Calculated properties

| crystal | space group | system | method | result | experimental value |
|---|---|---|---|---|---|
| epsilon-CoSi | - | -3% biaxial strain in the (001) plane | PBEsol | theoretical density 7.091 g cm⁻³; average nearest-neighbour interatomic distance 2.253 Å; smallest first-neighbour distance of cobalt 2.253 Å; distance from Co to its farthest first-shell neighbor 2.722 Å; ε_zz (z normal to the (001) plane) 2.667 % | unstrained CoSi (P213): density = 6.58 g/cm³ |
| TiPtS4 | P-3m1 | - | PBE+D3(BJ) | theoretical density 5.647 g cm⁻³; average nearest-neighbour interatomic distance 2.406 Å; length of lattice vector a 3.477 Å; c-axis lattice parameter 10.43 Å; mean Ti-site bond distance (CN = 6) 2.438 Å | - |
| trigonal ordered CdSe0.5Te0.5 | P3m1 | - | PBEsol | theoretical density 5.734 g cm⁻³; average nearest-neighbour interatomic distance 2.683 Å; length of lattice vector a 4.450 Å; c-axis lattice parameter 7.284 Å; mean Cd-site bond distance (CN = 4) 2.730 Å | - |
| ZrRuB | P-62m | - | PBEsol | theoretical density 8.649 g cm⁻³; average nearest-neighbour interatomic distance 2.404 Å; length of lattice vector a 6.507 Å; c-axis lattice parameter 3.190 Å; mean Zr-site bond distance (CN = 11) 2.689 Å | - |
| AlMoN2 | P63/mmc | - | PBE | theoretical density 6.588 g cm⁻³; average nearest-neighbour interatomic distance 2.103 Å; length of lattice vector a 2.827 Å; c-axis lattice parameter 10.99 Å; mean Al-site bond distance (CN = 6) 2.072 Å | - |
| hexagonal WReS2Te2 | P-6m2 | - | PBE+D3(BJ) | theoretical density 9.619 g cm⁻³; average nearest-neighbour interatomic distance 2.566 Å; length of lattice vector a 3.236 Å; c-axis lattice parameter 13.12 Å; mean W-site bond distance (CN = 6) 2.428 Å | - |
| monoclinic ordered Ta0.2Nb0.8C | C2/m | - | r2SCAN | theoretical density 9.056 g cm⁻³; average nearest-neighbour interatomic distance 2.222 Å; length of lattice vector a 10.51 Å; b-axis lattice constant 3.165 Å; c-axis lattice parameter 7.760 Å; β angle of the conventional unit cell 119.5 degrees | - |
| cubic Ti3AlN4 | Pm-3m | - | PBE | theoretical density 5.004 g cm⁻³; average nearest-neighbour interatomic distance 2.110 Å; length of lattice vector a 4.221 Å; mean Al-site bond distance (CN = 6) 2.110 Å | - |